Formula & Case & Functional & Remark & Result \\
\hline
CH3C(CH2)NCCH3* → CH3CNC(CH2)CH2* + H* step on a θ-CuAl2(101) slab with mixed Al/Cu termination & - & r2SCAN+rVV10//rev-vdW-DF2 & the same calculation in rev-vdW-DF2 missed its lab check & E$_{TS}$ − E$_{IS}$, with the adsorbed reactant as initial state 1.04 eV \\
reaction Sc(Me-amd)Cp2* → ScCp2* + Me-amd* on Sc/Si-terminated ScSi(010) (axes c < a < b) & Me-amd: N,N'-dimethylacetamidinate & rev-vdW-DF2 & this method missed its lab check; an adsorbate's ring lies on the surface, and has nearly left its metal & E$_{TS}$ − E$_{IS}$, with the adsorbed reactant as initial state 0.87 eV \\
the reaction ZrF3* → ZrF2* + F* on Si-terminated ZrSi2(021) (axes c < a < b) & - & rev-vdW-DF2 & this method missed its lab check & E$_{TS}$ − E$_{IS}$, with the adsorbed reactant as initial state 0.96 eV \\
AlClI$_{2}$* → AlI$_{2}$* + Cl* over the clean Al-terminated D023-ZrAl$_{3}$(110) surface & - & rev-vdW-DF2 & this method missed its lab check & E$_{TS}$ − E$_{IS}$, with the adsorbed reactant as initial state 0.10 eV; TS energy vs. gas-phase reactant -2.43 eV \\
surface step Al(acac)(CH$_{3}$)$_{2}$* → Al(acac)(CH$_{3}$)* + CH$_{3}$* over Mo(111) & acac: acetylacetonate & RPBE//rev-vdW-DF2 & - & E$_{TS}$ − E$_{IS}$, with the adsorbed reactant as initial state 0.57 eV; TS energy vs. gas-phase reactant -0.58 eV \\
reaction Hf(NH2)CpCl3* → HfCpCl3* + NH2* on Hf/N-terminated HfN(100) & - & RPBE//rev-vdW-DF2 & - & E$_{TS}$ − E$_{IS}$, with the adsorbed reactant as initial state 1.16 eV \\
reaction Ir(C2H4)2(acac)* → Ir(CH3C(O)CC(CH3)O)(C2H4)2* + H* on Ir(211) precovered with 6.6 CH3 per nm² & 1.82 nm² cell, acac: acetylacetonate & optB88-vdW//rev-vdW-DF2 & the same calculation in rev-vdW-DF2 missed its lab check on clean surfaces' barriers; the barrier may be far too high, as the path may not begin at the reactant's lowest pose; DFT didn't follow the whole path & E$_{TS}$ − E$_{IS}$, with the adsorbed reactant as initial state 1.75 eV; TS energy vs. gas-phase reactant 0.74 eV \\
breakdown of CH$_{3}$C already adsorbed on Al-terminated NiAl(100) into CH$_{3}$* and adsorbed C & - & r2SCAN+rVV10//rev-vdW-DF2 & the same calculation in rev-vdW-DF2 missed its lab check & E$_{TS}$ − E$_{IS}$, with the adsorbed reactant as initial state 1.39 eV \\
the reaction SiH3CH3* → CH3* + SiH3* on Si-terminated PtSi(011) (axes b < a < c) precovered with 17.7 Pt per nm² & 1.58 nm² cell & rev-vdW-DF2 & this method missed its lab check on clean surfaces' barriers; an adsorbed state may be short-lived; it may split as it lands; only an estimate, as no saddle converged & E$_{TS}$ − E$_{IS}$, with the adsorbed reactant as initial state 0.56 eV \\
the reaction Ti(N(CH3)2)2Cl2* → Ti(N(CH3)2)Cl2* + N(CH3)2* on Al-terminated γ-TiAl(110) precovered with 3.7 CH3CH(CH2)CH3 per nm² & 1.37 nm² cell & r2SCAN+rVV10//rev-vdW-DF2 & the same calculation in rev-vdW-DF2 missed its lab check on clean surfaces' barriers; the surface itself rearranges; the layer rearranges into a higher form than its reference, and a lower one may exist; may include a further rebuilding of the surface; the slab's lower magnetic state isn't used & E$_{TS}$ − E$_{IS}$, with the adsorbed reactant as initial state 2.01 eV; TS energy vs. gas-phase reactant 1.45 eV \\
decomposition of adsorbed cyclo[C(CO)CHCHCHCH] to adsorbed cyclo[CCHCHCHCH] and adsorbed CO on Rh(100) & - & rev-vdW-DF2 & this method missed its lab check & E$_{TS}$ − E$_{IS}$, with the adsorbed reactant as initial state 0.80 eV; TS energy vs. gas-phase reactant -3.12 eV \\
WOF$_{4}$(ads) → WF$_{4}$(ads) + O(ads) on WSi$_{2}$(112) (tetragonal, Si termination, Cl precoverage 6.4 nm⁻²) & 1.24 nm² cell & r2SCAN+rVV10//rev-vdW-DF2 & the same calculation in rev-vdW-DF2 missed its lab check on clean surfaces' barriers; the surface itself rearranges; the layer has a lower arrangement that the search missed; the saddle has no imaginary mode on a rigid slab; may include a further rebuilding of the surface & E$_{TS}$ − E$_{IS}$, with the adsorbed reactant as initial state 1.81 eV \\
the reaction Al(N(CH3)2)2(acac)* → Al(N(CH3)2)2* + acac* on Al/Ru-terminated RuAl(110) & acac: acetylacetonate & rev-vdW-DF2 & this method missed its lab check & E$_{TS}$ − E$_{IS}$, with the adsorbed reactant as initial state 0.69 eV; TS energy vs. gas-phase reactant -2.27 eV \\
AlH$_{2}$Cl* → AlH$_{2}$* + Cl*, Al/Cu-terminated η2-CuAl(001), axes b < c < a & - & optB88-vdW//rev-vdW-DF2 & the same calculation in rev-vdW-DF2 missed its lab check & E$_{TS}$ − E$_{IS}$, with the adsorbed reactant as initial state 0.24 eV; TS energy vs. gas-phase reactant -1.88 eV \\
SiH$_{3}$Cl* → SiH$_{3}$* + Cl* over Si-terminated CoSi$_{2}$(111) in the presence of 1.3 iPr-amd per nm² & 1.49 nm² cell, iPr-amd: N,N'-diisopropylacetamidinate & optB88-vdW//rev-vdW-DF2 & the same calculation in rev-vdW-DF2 missed its lab check on clean surfaces' barriers & E$_{TS}$ − E$_{IS}$, with the adsorbed reactant as initial state 0.92 eV; reverse barrier referenced to the products adsorbed separately 1.48 eV; TS energy vs. gas-phase reactant 0.43 eV \\
reaction TaCp2N* → TaCp2* + N* on N-terminated ε-TaN(10-11) & - & r2SCAN+rVV10//rev-vdW-DF2 & the same calculation in rev-vdW-DF2 missed its lab check; an adsorbate's ring lies on the surface, and has nearly left its metal; the saddle has no imaginary mode on a rigid slab; the barrier may be far too high, as the path may not begin at the reactant's lowest pose & E$_{TS}$ − E$_{IS}$, with the adsorbed reactant as initial state 1.55 eV \\